Compound; Case; Theory; Remark; Homogeneous-switching coercive field from the path's steepest slope, forward [MV/cm]; Intrinsic switching field from the maximum slope of the energy path, backward [MV/cm]
polar orthorhombic (Pca21) ZrO2 with Sc on 6.25% of the cation sites, compensating vacancies on 1.56% of the O sites and uncompensated vacancies on 1.56% of the O sites; stress-free, one quasi-random Zr30Sc2O62 cell, uniform polarization reversal through the tetragonal structure; GGA-PBEsol; "the same calculation in r2SCAN+rVV10 missed its lab check; real films switch at far lower fields"; 8.3; 7.9
wurtzite Al0.67Sc0.33N with 8.33% B on the cation sublattice; stress-free, single Al28Sc16B4N48 special quasirandom structure, collective polarization reversal through the hexagonal-BN-like intermediate; DFT-LDA; "the same calculation in r2SCAN+rVV10 missed its lab check; real films switch at far lower fields"; 11.9; 10.5
wurtzite GaN with 25% La on the cation sublattice; stress-free, single Ga36La12N48 special quasirandom structure, collective polarization reversal through the hexagonal-BN-like intermediate; r2SCAN meta-GGA; "the same calculation in r2SCAN+rVV10 missed its lab check; real films switch at far lower fields"; 33.4; 31.8
Mn-doped polar orthorhombic HfO2 (Pca2₁) with Mn on 6.25% of cation sites and charge-compensating vacancies on 3.12% of O sites; fully relaxed, one Hf30Mn2O62 SQS, uniform shift-across (SA) switching path through Pbcm, O passing through the cation planes; DFT-LDA; "the same calculation in r2SCAN+rVV10 missed its lab check; real films switch at far lower fields"; 17.8; 17.7
Sc-doped polar orthorhombic Hf0.5Zr0.5O2 (Pca2₁) with Sc on 6.25% of cation sites and charge-compensating vacancies on 1.56% of O sites; (111) film, 0% biaxial strain, Hf15Zr15Sc2O63 SQS cell, homogeneous polarization switching with polar and spacer layers interchanged; r2SCAN meta-GGA; "the same calculation in r2SCAN+rVV10 missed its lab check; real films switch at far lower fields"; 12.0; 10.9
polar orthorhombic (Pca21) Hf0.5Zr0.5O2; (001) film at -1% biaxial strain, one quasi-random Hf16Zr16O64 cell, uniform polarization reversal with oxygen crossing the cation planes, through Pbcm; DFT-LDA; "the same calculation in r2SCAN+rVV10 missed its lab check; real films switch at far lower fields"; 16.9; 16.9
polar o-Hf0.5Zr0.5O2 with 6.25% of the cations replaced by Ge; film orientation (111), biaxial strain +2%, one Hf15Zr15Ge2O64 SQS, switching path: uniform, via Pbcm, oxygen through the cation planes; r2SCAN meta-GGA; "the same calculation in r2SCAN+rVV10 missed its lab check; real films switch at far lower fields"; 21.4; 19.0
charge-compensated Mo-doped polar orthorhombic ZrO2 (Pca2_1) with Mo on 6.25% and vacancies on 3.12% of the cation sites; fully relaxed, one Zr29Mo2O64 SQS, uniform shift-across (SA) switching path through Pbcm, O passing through the cation planes; r2SCAN+rVV10; "this method missed its lab check; real films switch at far lower fields"; 14.8; 18.9
Ca-doped polar orthorhombic Hf0.5Zr0.5O2 (Pca2₁) with Ca on 3.12% of cation sites and charge-compensating vacancies on 1.56% of O sites; (111) epitaxial film, biaxial strain of -1%, alloy modelled by one Zr16Hf15CaO63 SQS, spatially uniform switching via a tetragonal structure; r2SCAN+rVV10; "this method missed its lab check; real films switch at far lower fields"; 10.2; 10.1
wurtzite Ga0.75Sc0.25N with B on 2.08% of the cation sites; stress-free, one quasi-random Ga35Sc12BN48 cell, uniform polarization reversal through the layered hexagonal structure; r2SCAN+rVV10; "this method missed its lab check; real films switch at far lower fields"; 24.6; 24.6
Al-doped polar orthorhombic HfO2 (Pca2₁) with Al on 6.25% of cation sites and charge-compensating vacancies on 1.56% of O sites; (111) epitaxial film, biaxial strain of -2%, alloy modelled by one Hf30Al2O63 SQS, spatially uniform switching via a tetragonal structure; r2SCAN+rVV10; "this method missed its lab check; the polar phase is strongly distorted; the tetragonal structure is distorted; real films switch at far lower fields"; 20.7; 7.6
wurtzite Al0.67Sc0.33N co-doped with Ca (2.08% of cation sites) and Hf (2.08% of cation sites); stress-free, single Al30Sc16HfCaN48 special quasirandom structure, collective polarization reversal through the hexagonal-BN-like intermediate; r2SCAN+rVV10; "this method missed its lab check; real films switch at far lower fields"; 11.5; 11.0
Hf0.5Zr0.5O2 in the polar orthorhombic phase (space group Pca2_1, No. 29) with uncompensated V_O on 1.56% of O sites; (001) film, -2% biaxial strain, Hf16Zr16O63 SQS cell, homogeneous polarization switching with polar and spacer layers interchanged; r2SCAN+rVV10; "this method missed its lab check; real films switch at far lower fields"; 15.1; 13.3
wurtzite Al0.67Sc0.33N with Ga on 8.33% of the cation sites; (0001) film at +1% biaxial strain, one quasi-random Al28Sc16Ga4N48 cell, uniform polarization reversal through the layered hexagonal structure; GGA-PBEsol; "the same calculation in r2SCAN+rVV10 missed its lab check; real films switch at far lower fields"; 15.6; 15.7
Sc-doped polar orthorhombic ZrO2 (Pca2₁) with Sc on 6.25% of cation sites and charge-compensating vacancies on 1.56% of O sites; stress-free, single Zr30Sc2O63 special quasirandom structure, collective polarization reversal through the nonpolar tetragonal intermediate; r2SCAN+rVV10; "this method missed its lab check; real films switch at far lower fields"; 8.5; 7.8
wurtzite AlN with 25% Sc on the cation sublattice, the Sc atoms filling neighboring basal planes in turn; Al36Sc12N48 cell relaxed to zero stress, spatially uniform P reversal passing through the layered hexagonal configuration; r2SCAN+rVV10; "this method missed its lab check; real films switch at far lower fields"; 24.1; 24.1
polar orthorhombic Hf0.5Zr0.5O2 with both Sn substitution (6.25% of cation sites) and uncompensated O-site vacancies (1.56% of O sites); stress-free, single Hf15Zr15Sn2O63 special quasirandom structure, collective polarization reversal through the nonpolar tetragonal intermediate; DFT-LDA; "the same calculation in r2SCAN+rVV10 missed its lab check; real films switch at far lower fields"; 11.7; 7.6
wurtzite AlN with 50% Lu on the cation sublattice; stress-free, single Al24Lu24N48 special quasirandom structure, collective polarization reversal through the hexagonal-BN-like intermediate; GGA-PBEsol; "the same calculation in r2SCAN+rVV10 missed its lab check; real films switch at far lower fields"; 9.9; 9.1
Pca2_1 HfO2:(Al,Sc) with 3.12% Al and 3.12% Sc on the cation sublattice and 1.56% charge-compensating V_O on the O sublattice; fully relaxed, one Hf30AlScO63 SQS, uniform shift-across (SA) switching path through Pbcm, O passing through the cation planes; GGA-PBEsol; "the same calculation in r2SCAN+rVV10 missed its lab check; real films switch at far lower fields"; 19.4; 15.3
polar orthorhombic (Pca21) ZrO2 with Mg on 3.12% of the cation sites and compensating vacancies on 1.56% of the O sites; (001) film at -1% biaxial strain, one quasi-random Zr31MgO63 cell, uniform polarization reversal with oxygen crossing the cation planes, through Pbcm; GGA-PBEsol; "the same calculation in r2SCAN+rVV10 missed its lab check; real films switch at far lower fields"; 14.4; 14.4
polar o-ZrO2 with 6.25% of the cations replaced by Ge; (001) epitaxial film, biaxial strain of -3%, alloy modelled by one Zr30Ge2O64 SQS, spatially uniform switching via a tetragonal structure; DFT-LDA; "the same calculation in r2SCAN+rVV10 missed its lab check; real films switch at far lower fields"; 10.4; 8.6
wurtzite GaN with 16.7% B on the cation sublattice; ε = 0% (biaxial), (0001) film, Ga40B8N48 SQS supercell, collective wurtzite-to-wurtzite inversion via the layered-hexagonal geometry; DFT-LDA; "the same calculation in r2SCAN+rVV10 missed its lab check; real films switch at far lower fields"; 40.5; 39.3
wurtzite GaN with Zn on 8.33% of the cation sites and Ta on 4.17% of the cation sites; stress-free, one quasi-random Ga42Zn4Ta2N48 cell, uniform polarization reversal through the layered hexagonal structure; DFT-LDA; "the same calculation in r2SCAN+rVV10 missed its lab check; real films switch at far lower fields"; 33.7; 34.7
Ca-doped polar orthorhombic ZrO2 (Pca2₁) with Ca on 3.12% of cation sites and charge-compensating vacancies on 1.56% of O sites; (001) film, -2% biaxial strain, Zr31CaO63 SQS cell, homogeneous polarization switching with polar and spacer layers interchanged; DFT-LDA; "the same calculation in r2SCAN+rVV10 missed its lab check; real films switch at far lower fields"; 11.5; 8.3